{"compound": "polar orthorhombic (Pca21) ZrO2 with Ca on 3.12% of the cation sites and compensating vacancies on 1.56% of the O sites", "system": "stress-free, one quasi-random Zr31CaO63 cell, uniform polarization reversal through the tetragonal structure", "method": "LDA", "remark": "not checked against measurements", "transition-state energy for polarization switching, relative to the initial polar state [meV per formula unit]": 27.3, "energy offset of the reversed-polarization state from the starting state, without dopant migration [meV per formula unit]": 13.0, "Psp (half the switching charge along c) [μC/cm²]": 50.8}